Formula	Space group	Functional	Result
Cu$_3$Au$_3$Ga$_2$	R32	r²SCAN	V$_{zz}$ at the Cu nucleus -5.42 ×10²¹ V/m²; asymmetry parameter of the electric field gradient at Cu 0.04; magnitude of e²qQ/h at the Cu site 28.8 MHz; highest NQR transition frequency for Cu 14.4 MHz; V$_{zz}$ at the Ga nucleus -1.44 ×10²¹ V/m²; asymmetry parameter of the electric field gradient at Ga 0.00
NbCuGeSi	P4/nmm	r²SCAN	V$_{zz}$ at the Si nucleus 3.48 ×10²¹ V/m²; asymmetry parameter of the electric field gradient at Si 0.00
BaLa$_2$Te$_4$	Cmcm	r2SCAN+rVV10	V$_{zz}$ at the Ba nucleus 7.20 ×10²¹ V/m²; asymmetry parameter of the electric field gradient at Ba 0.35; magnitude of e²qQ/h at the Ba site 41.1 MHz; highest NQR transition frequency for Ba 21.0 MHz; V$_{zz}$ at the La nucleus -5.30 ×10²¹ V/m²; asymmetry parameter of the electric field gradient at La 0.35
Hf$_{15}$In$_4$Al	P4/mmm	r²SCAN	V$_{zz}$ at the Al nucleus -0.34 ×10²¹ V/m²; asymmetry parameter of the electric field gradient at Al 0.00; magnitude of e²qQ/h at the Al site 1.21 MHz; highest NQR transition frequency for Al 0.364 MHz
Pd$_3$B	Pnma	r²SCAN	V$_{zz}$ at the B nucleus -0.42 ×10²¹ V/m²; asymmetry parameter of the electric field gradient at B 0.51; magnitude of e²qQ/h at the B site 0.408 MHz; highest NQR transition frequency for B 0.212 MHz
C$_{12}$H$_{14}$CdCl$_2$N$_2$	P2$_1$/c	r2SCAN+rVV10	V$_{zz}$ at the N nucleus -7.13 ×10²¹ V/m²; asymmetry parameter of the electric field gradient at N 0.25; magnitude of e²qQ/h at the N site 3.52 MHz; highest NQR transition frequency for N 2.86 MHz; V$_{zz}$ at the Cd nucleus -7.25 ×10²¹ V/m²; asymmetry parameter of the electric field gradient at Cd 0.11
La2Ni3CuSn4	P-4m2	r²SCAN	V$_{zz}$ at the La nucleus 4.19 ×10²¹ V/m²; asymmetry parameter of the electric field gradient at La 0.36; magnitude of e²qQ/h at the La site 20.9 MHz; highest NQR transition frequency for La 4.41 MHz; V$_{zz}$ at the Cu nucleus -0.55 ×10²¹ V/m²; asymmetry parameter of the electric field gradient at Cu 0.00
ScPdZn$_2$	Cmcm	r²SCAN	V$_{zz}$ at the Sc nucleus 2.95 ×10²¹ V/m²; asymmetry parameter of the electric field gradient at Sc 0.68; magnitude of e²qQ/h at the Sc site 15.7 MHz; highest NQR transition frequency for Sc 3.20 MHz; V$_{zz}$ at the Pd nucleus 9.59 ×10²¹ V/m²; asymmetry parameter of the electric field gradient at Pd 0.40